Calculated properties

an extra Ag atom in amorphous GeSe (charge -1, Fermi level at mid-gap, mean over cells' lowest sites) was studied in HSE06 on r²SCAN geometries (remark: not checked against measurements; a learned potential made the glass), where its solution energy (against a free Ag atom) equals -2.29 eV. A free-standing 1.27 nm thick (110) film of Al3Zr (I4/mmm) (D023 structure, 9 atomic layers, both faces Al-terminated, 300 K, current along [1-1-1]) was studied in RPBE on rescaled r²SCAN geometries (remark: not checked against measurements), where its ballistic conductance per width equals 4.85 G₀/nm, its ballistic conductance per cross-sectional area equals 0.292 ×10¹⁵ S/m², its ratio to the bulk's ballistic conductance per area equals 0.958 and its ratio to the bulk's conductivity (at the same constant relaxation time) equals 0.843. gaseous GaMe2(NiPr2) (name: (diisopropylamido)dimethylgallium) was studied in G0W0@ωB97X-D3(BJ)//ωB97X-D3(BJ), where its binding energy of occupied level 1 (counted from the highest, with levels of like energy grouped) equals 7.9 eV. the gas-phase dissociation YH(NEtMe)2 → YH(NEtMe) + NEtMe was studied in r²SCAN-D4//ωB97X-D3(BJ) (remark: not checked against measurements), where its bond dissociation energy at 0 K equals 3.43 eV. A Ga atom (bonded to 4 O; to 5 O without the defect; 3.90 Å from the defect) at an O vacancy holding one H (charge +1; as H on metal; the missing O was bonded to 1 In, 1 Ga and 2 Zn; nearest metals Zn at 1.9 Å, Zn at 2.0 Å, Ga at 2.1 Å, In at 2.4 Å and In at 3.3 Å) in amorphous phase of In-Ga-Zn-O with 2:3:1 cation stoichiometry was studied in DFT (r2SCAN) (remark: such values missed their lab check; a learned potential made the glass), where its quadrupole coupling C_Q of ⁷¹Ga equals -5.5 MHz and its field-gradient asymmetry η equals 0.69. Within DFT (PBEsol), the band of the C-C stretch of CH bonded to two C and Ru (the lower in wavenumber of 2 such; one mode per cell) at the reacting site before the step O-H* + O-Ru(C5H5)* → (O)2Ru* + CpH (earlier: RuCp2 binds at O-H and loses Cp as CpH) on amorphous SiO2 with 4.1 OH per nm² (1.5 nm² cell) (remark: one small patch, and a learned potential made the glass) is found to have a mean length of the stretching bonds of 1.439 Å. The etch step (*Ge)GeH2(OH) + H2O(g) → *GeH + GeH2(OH)2(g) (H2O breaking the last Ge-Ge back bond) on H-terminated Ge(111) (one H per surface Ge atom) (A$_{cell}$ = 1.25 nm²) was studied in r²SCAN+rVV10, where its Ge-O distance at the transition state (a bond that the reaction forms) equals 2.04 Å, its Ge-H distance at the transition state (a bond that the reaction forms) equals 2.34 Å, its O-H distance at the transition state (a bond that the reaction breaks) equals 1.00 Å and its Ge-Ge distance at the transition state (a bond that the reaction breaks) equals 3.11 Å. Vacancy-mediated lithium diffusion in TiSi$_{2}$ (No. 63) (on the Si site, paired with a V_Si, axes a < c < b) was studied in PBEsol on r²SCAN geometries (remark: not checked against measurements; activation energies built on it missed their lab check), where its migration barrier (along [100]) equals 0.62 eV, its upper bound on the migration barrier (within the (010) plane) equals 0.64 eV, its upper bound on the migration barrier (in all three dimensions) equals 1.88 eV and its top of the highest hop in which the guest moves (above the lowest guest-vacancy pair) equals 0.23 eV. Within r²SCAN+rVV10, the etch step (*Si)2(*SiCl)CCl → the surface without it + CCl2(g) (CCl2 leaving, with its neighbour's Cl; C in place of the reacting Si atom) on (100) silicon with a 2×1 dimer reconstruction and every dimer atom singly Cl-terminated (A$_{cell}$ = 1.18 nm²) (remark: this method missed its lab check on barriers; a spin crossing wasn't calculated; for the first to leave a perfect terrace; other bonds change too; the products lie above the transition state; the saddle covers only part of the step) is found to have an overall barrier (largest rise from any state to a later one, desorption included) of 7.42 eV. A P$_\text{Si}$-Vac$_\text{C}$ pair in 4H-SiC (h site of Si, k site of C, net magnetization 0 μB in the +3 charge state and 1 μB in the +2 charge state, +2 charge state in a metastable structure) was studied in HISS (remark: the pair isn't bound at some charges; such values missed their lab check), where its emission width at 0 K (electron capture at charge +3) equals 0.38 eV. Within r²SCAN+rVV10, a (001)-oriented ferroelectric PbZr$_{0.5}$Ti$_{0.5}$O$_{3}$ film (P4mm) sandwiched between short-circuited rhodium-terminated RhAl(001) electrodes (16 cation planes thick, ending in (Zr,Ti)O2 below and PbO above, ordered alloy, CsCl-type RhAl strained to fit the film, abrupt single-domain model, polarized away from the top interface) (remark: not checked against measurements; the electrode is strained by up to 5.2%; a band edge is near the Fermi level in r2SCAN+rVV10, so carriers may spill into the film) is found to have an out-of-plane zero-field polarization of the structure in the film's middle of 71.4 μC/cm² and an electric displacement field in the film's middle of 68.6 μC/cm². The point defect Te$_\text{O}$ in monoclinic HfO$_{2}$ (No. 14) (charge +1, spin 1/2, on the O site with 3 Hf at a mean 2.08 Å, about C1 symmetry, nucleus: O with 3 Hf at 2.04 to 2.29 Å, 2.63 Å from the atom with the most spin) was studied in DD-PBE0 on HSE06 geometries (remark: this charge is never the stable one), where its isotropic ¹⁷O hyperfine coupling a equals -23.2 MHz, its axial ¹⁷O hyperfine coupling b (A∥ = a + 2b) equals -16.6 MHz, its quadrupole coupling eQVzz/h of ¹⁷O equals -0.61 MHz and its net spin on the atom (in its Voronoi cell) equals 0.103 electrons. a lone Ag adatom on biaxially stretched single-layer WSe$_{2}$ (3% tensile strain) was studied in rev-vdW-DF2 (remark: the same calculation in r2SCAN+rVV10 missed its lab check on barriers), where its hopping diffusion barrier in the easiest direction equals 0.062 eV. Within rev-vdW-DF2, a 3-layer stack of α-In2Se3-type In2S3 (fourfold side up) in AcBbA BaCcB CbAaC stacking (stacking written from the bottom layer up, anion sites capitalized) (remark: not checked against measurements; rough, as the gap is nearly or fully closed; this method probably binds layers somewhat too strongly) is found to have an interlayer binding energy (per interface) of 17.22 meV/Å². Be on Ga's site next to Si on Ga's site in β-Ga2O3 (C2/m) (charge +1, spin 1/2, on the Ga site with 4 O at a mean 1.84 Å and the Ga site with 4 O at a mean 1.84 Å, about Cs symmetry, nucleus: Ga with 6 O at 1.90 to 2.06 Å, 2.06 Å from the atom with the most spin, mean of 2 alike) was studied in DD-PBE0 on HSE06 geometries, where its quadrupole coupling eQVzz/h of ⁶⁹Ga equals -18.9 MHz and its net spin on the atom (in its Voronoi cell) equals -0.006 electrons. A Hf atom (bonded to 6 O at 2.06 to 2.29 Å and 1 Cl at 2.47 Å; bonded to the added Cl; 2.7 Å into the amorphous HfO2 from the interface) at an O dangling bond (backed by two Hf) with Cl in place of the O (charge 0; 0.9 Å into the amorphous HfO2 from the interface) in a stack of a-HfO$_{2}$/1L-WSe$_{2}$ heterostructure was studied in PBEsol ΔSCF on HSE06+D3(BJ) geometries (remark: atoms' shifts narrowly missed their lab check; one small model of the interface; the frozen core made Hf's shifts 21% too large in test molecules), where its core-level Hf 4f binding-energy shift (relative to the same atom without the defect) equals -0.11 eV, its initial-state part of the Hf 4f shift (relative to the same atom without the defect) equals -0.01 eV and its final-state (screening) part of the Hf 4f shift (relative to the same atom without the defect) equals -0.10 eV. Within a mean-field microkinetic model on optB88-vdW//rev-vdW-DF2 (worse than guessing on published processes), thermal ALD of Ni on Ni(111) from Ni(EtCp)2, then O2, then NH3 (doses: 10 Pa for 2 s then 100 Pa for 10 s then 100 Pa for 10 s, with 5 s purges) (remark: this model missed its lab check; the model has no sink for the precursor's carbon, so any that stays limits growth; no sign that the precursor is stable; saturation is unsure, as dense layers rebuild the surface) is found to have a highest temperature of the ALD window (scanned from 50 to 400 °C) of 400 °C. An ordered monolayer of the carboxylic acid C13H26O2 (R-COOH → RCOO* + ½ H2, R = dodecyl) on clean θ-TaN(0001) slab terminated in Ta (molecular coverage 3.84 nm⁻², 2 per periodic cell) was studied in optB88-vdW on rev-vdW-DF2 geometries (remark: not checked against measurements; noisy by about 0.05 eV), where its work function of the uncoated surface equals 5.26 eV. An N atom (in C4H13N2OSn; bonded to 2 C and Sn, and to In of the surface) of the adsorbed product of the step O-Sn(NMe2)3* + H2O → O-Sn(NMe2)2(OH)* + HNMe2 (earlier: Sn(NMe2)4 binds at O-H and loses NMe2 as HNMe2) on hydroxylated cubic bixbyite In$_{2}$O$_{3}$(111) (3.4 bridging OH/nm²) (coverage 0.56 × 10¹⁴ cm⁻²) was studied in PBEsol ΔSCF on r²SCAN+rVV10 geometries (remark: its lab check passed, but had no case like this; the product may have lower forms), where its core-level N 1s binding energy (from the vacuum level of the adsorbate-free surface, calibrated to one measured line) equals 402.78 eV. An O$_\text{N}$-Zr$_\text{Al}$ pair in 2H-AlN (charge +1, spin 1/2, about Cs symmetry, nucleus: Zr with 4 N at 2.04 to 2.69 Å and 1 O at 2.20 Å, part of the defect and with the most spin) was studied in DD-PBE0 on HSE06 geometries (remark: hardly checked against measurements for such a metal; much of the isotropic part may be the PAW potential's error; the isotropic part is numerically unsure by about 3 MHz; the orbital term is left out, and may be large; the isotropic part lacks core polarization), where its isotropic ⁹¹Zr hyperfine coupling a equals 116 MHz. Ba on Al's site in Ga3AlP4 (P-43m) (an ordered alloy) was studied in r²SCAN with HSE06 band edges (remark: such peaks were too low in GaN; this method missed its lab check on levels), where its emission peak if radiative (electron capture at charge 0) equals 0.97 eV. Within rev-vdW-DF2, an ordered monolayer of the phosphonic acid C2H7O3P (R-PO(OH)2 → RPO3H* + ½ H2, R = ethyl) on adsorbate-free RuAl(110) (molecular coverage 3.19 nm⁻², 2 per periodic cell) (remark: this kind of calculation missed its lab check; r2SCAN+rVV10's magnetism here may be an artefact) is found to have a monolayer thickness (from the uncoated surface's top atom to the molecules', not counting H) of 4.5 Å. Within optB86b-vdW, a 5-layer stack of H-MoTe2 in AbA CaC BcB CaC AbA stacking (stacking written from the bottom layer up, anion sites capitalized) (remark: not checked against measurements; sensitive to the choice of valence shells) is found to have a spacing between the facing atomic planes of layers 1 and 2 (from the bottom) of 3.447 Å, a spacing between the facing atomic planes of layers 2 and 3 (from the bottom) of 3.450 Å, a spacing between the facing atomic planes of layers 3 and 4 (from the bottom) of 3.450 Å and a spacing between the facing atomic planes of layers 4 and 5 (from the bottom) of 3.447 Å. Within DFT (r2SCAN), amorphous In-Ga-Zn oxide (In:Ga:Zn = 1:3:6) (defect-free) (remark: such values missed their lab check, which had only other elements; a learned potential made the glass) is found to have a mean size of the quadrupole coupling C_Q of ¹¹⁵In (mean over 8 quenched samples) of 207 MHz, a mean size of the quadrupole coupling C_Q of ¹¹⁵In (lowest of 8 quenched samples) of 178 MHz, a mean size of the quadrupole coupling C_Q of ¹¹⁵In (highest of 8 quenched samples) of 263 MHz and a scatter (1σ) of the mean size of the quadrupole coupling C_Q of ¹¹⁵In (over 8 quenched samples) of 31 MHz. a shorted capacitor of wurtzite ZnO (0001) between Zr-ended ZrN(111) electrodes (8 cation planes thick, rock-salt ZrN strained to fit the film, single domain) was studied in r²SCAN+rVV10 (remark: not checked against measurements), where its lower principal strain of the electrode to fit the film (positive if tensile) equals -0.3 % and its higher principal strain of the electrode to fit the film (positive if tensile) equals -0.3 %. Within DFT (PBEsol), the band of the C-C stretch of CH bonded to two C, Mo and Pt (mixed with the bend of CH bonded to two C and three Mo; the higher in wavenumber of 2 such; one mode per cell) at the reacting site after the step Pt(MeCp)Me3 → Pt(MeCp)Me2* + Me* on bare Mo(110) (1.1 nm² cell) (remark: such values missed their lab check in r2SCAN+rVV10; other bonds also changed, which the equation doesn't show; the product may have lower forms) is found to have a harmonic wavenumber of 835 cm-1. Within ωB97M-V//ωB97X-D3(BJ), the protolysis of cyclopentadienyl(nitrosyl)nickel by N$_{2}$H$_{4}$ in the gas phase, giving Ni(NH$_{2}$NH)(NO) and cyclopentadiene (remark: spin-contaminated) is found to have a Eckart tunneling factor at the highest transition state (100 °C) of 1.2, a Eckart tunneling factor at the highest transition state (200 °C) of 1.1, a Eckart tunneling factor at the highest transition state (300 °C) of 1.1 and a Eckart tunneling factor at the highest transition state (400 °C) of 1.1. the conversion of surface-bound CH$_{3}$CH(CH$_{3}$)OH to surface-bound CH$_{3}$CH(CH$_{2}$)OH and one H adatom on Ru(0001) with acac preadsorbed at an areal density of 2.5 nm⁻² (1.59 nm² cell, acac: acetylacetonate) was studied in harmonic transition-state theory on rev-vdW-DF2 (remark: this method missed its lab check on clean surfaces' barriers; any barrier to entering the layer is left out; may be too fast, as any rise to the separated fragments isn't counted), where its log10 of the reaction probability per collision from the gas (300 °C, if the layer doesn't block it) equals -5.2. extra H atom at an interstitial site near the amorphous La$_{2}$O$_{3}$/amorphous SiO$_{2}$ interface (on the a-La$_{2}$O$_{3}$ side, 5.3 Å from interface 2, bonds: 1 O at charge +1, 3 La at charge -1) was studied in hybrid DFT (HSE06) (remark: one site in one model; a metastable level; the H stays a proton, with its electrons on the stack's own atoms; not converged with the cell's size; this method missed its lab check; includes rebonding), where its vertical level above valence band of amorphous La2O3 (charge 0 to -1) equals 4.80 eV, its relaxation energy after the vertical transition (charge 0 to -1) equals 2.43 eV, its vertical level above valence band of amorphous La2O3 (charge -1 to 0) equals -0.21 eV, its relaxation energy after the vertical transition (charge -1 to 0) equals 2.58 eV and its mass-weighted displacement ΔQ between the charge states (0/-1) equals 10.1 amu^½ Å. Cu on B's site in zinc-blende BP (F-43m) (charge -2, no free-carrier scattering, 1e20 defects/cm³) was studied in HSE06 (partly with r²SCAN force constants) + T-matrix and Boltzmann transport (remark: the same calculation in r2SCAN missed its lab check on dopants that give free carriers; from a small supercell, whose images affect the defect strongly), where its lattice thermal conductivity at 200 K equals 266 W/(m K), its lattice thermal conductivity at 400 K equals 130 W/(m K) and its lattice thermal conductivity at 600 K equals 93.7 W/(m K). Within r²SCAN with HSE06 band edges, the point defect Ag$_\text{Zr}$ in monoclinic ZrO$_{2}$ (under the most favourable growth conditions for the dopant, Δμ_Ag = 0 eV and Δμ_Zr = -9.04 eV relative to the elemental phases) (remark: not checked against measurements) is found to have a formation energy with Fermi level at valence band top (charge +1) of 2.81 eV. Within transition-state theory on HSE06-D3(BJ)//r²SCAN+rVV10, the etch step (*N)SiF3 + HCl(g) → *NH + SiClF3(g) (HCl breaking the last Si-N back bond; once the site has reacted with 2 HF) on amorphous Si3N4 with 4.3 NH2 and 4.3 NH per nm² (at the Si that starts bonded to F at 1.57, F at 1.58, F at 1.59 and N at 1.68 Å, whose 1.68 Å bond breaks, 1.16 nm² cell) (remark: r2SCAN+rVV10 missed its lab check on barriers; a higher saddle may lie on the way; a proton is already shared or passed in the adsorbed state; its edge-sharing tetrahedra may be unusually reactive; one patch of a glass that a learned potential made; one site of one small amorphous model; the reference surface relaxed to a lower form; the surface is metastable, as it has a lower form) is found to have a log10 of the rate constant of crossing the barrier in s⁻¹ (from the adsorbed state, 25 °C) of -40.6, a log10 of the rate constant of crossing the barrier in s⁻¹ (from the adsorbed state, 250 °C) of -17.7 and a log10 of the rate constant of crossing the barrier in s⁻¹ (from the adsorbed state, 600 °C) of -5.4.